Computed values

Y3Ni3Zn2N2 (R-3m) by PET-OMat-S (machine-learned potential) -> volume 16 Å³ per atom
B₃N₂As (R32, #155) by rVV10 -> formation energy -0.5 eV per atom
CuHgBeSe₃ (Imm2, #44), on the lattice of BeHgCuS3 by BEEF-vdW -> density of states within about 0.2 eV of the Fermi level 0.304 states/eV per atom
CdAg₇ (Fmmm, #69) by DFT-r2SCAN -> formation energy 0.0 eV per atom
PtZrSSe₃ (Pm, #6) by BEEF-vdW -> calculated band gap 0.5 eV
Ni₈As₂P (C2/m, #12) by MACE-MPA-0 (machine-learned potential) -> shear modulus (Hill average) 42.85 GPa, Young's modulus (Hill average) 119.1 GPa, Poisson's ratio (Hill average) 0.390, longitudinal speed of sound in a polycrystal 5.318 km/s, transverse speed of sound in a polycrystal 2.261 km/s, elastic Debye temperature 335.1 K
Ta₂FeBa₃O₉ (P3̄m1, #164), +3% biaxial strain in the (0001) plane, other dimensions held by DFT-PBEsol -> density of states within about 0.4 eV of the Fermi level 0.219 states/eV per atom, spin polarisation near the Fermi level -99.98 %, largest spin moment on one atom 3.580 μB, energy relative to the unstrained cell 25.63 meV/atom, mean in-plane stress, positive in tension 9.386 GPa
WV₂Ge₂ (P4/mbm, #127) by DFT-r2SCAN -> volume 14 Å³ per atom
Cu₂Pt₃Ba (P6/mmm, #191), -2.4% uniaxial strain along [0001] by mBEEF -> density of states within about 0.2 eV of the Fermi level 0.561 states/eV per atom
PdGeF₆ (R3̄m, #166) by DFT-HSE06 -> mean electron effective mass 1.10 electron masses
Pt2S2SeTe (P21/m), at 0.5 GPa by rev-vdW-DF2 -> density of states within about 0.4 eV of the Fermi level 0.291 states/eV per atom
C₁₄H₁₀N₄S₄ (C2/m, #12) by DFT (LDA) -> density of states within about 0.4 eV of the Fermi level 0.172 states/eV per atom